Q: What does r2SCANh give for PbTi2O6 in P-31m?
A: The r²SCANh bandgap E_g is 2.30 eV and the r²SCANh direct–fundamental gap difference is 0.40 eV.